First-principles data

TbZnPO [R-3m] was studied in r2SCAN, where its m*_DOS (electrons) equals 2.7 m_0, its effective conduction band density of states (300 K) equals 1.1e+20 cm^-3, its spacing of the two lowest CBs equals 0.39 eV, its hole eff. mass equals 0.48 m_0, its density-of-states mass md* for holes equals 1.3 m_0 and its effective density of states in the valence band at 300 K equals 3.6e+19 cm^-3.